Simulation summary

Cs2I4Sn in No. 64
functional: r2SCAN+rVV10
remark: the crystal is unstable
decomposition energy for loss of solid I: 0.77 eV per I atom

Cd2I2Se in No. 36
functional: r2SCAN+D4
remark: the crystal is unstable
decomposition energy for loss of solid I: 1.05 eV per I atom

BrI2Zr in No. 12
functional: r2SCAN+D4
remark: the crystal is unstable
decomposition energy for loss of solid I: 0.16 eV per I atom

Ca2I3Sn in No. 164
functional: r2SCAN+rVV10
remark: the crystal is unstable
decomposition energy for loss of solid I: 1.96 eV per I atom